K2TaPO6 (Fm-3m) was studied in LDA, where its average electron effective mass equals 0.71 mₑ.

Within rev-vdW-DF2, AlAsNP (P3m1) is found to have an average electron effective mass of 0.47 mₑ.

Within PBE, LaNbO4 (P-4m2) (remark: doubtful) is found to have an average electron effective mass of 0.68 mₑ.

Within PBE, ZnSiN2 (zinc silicon nitride) (P3m1) is found to have an average electron effective mass of 0.24 mₑ.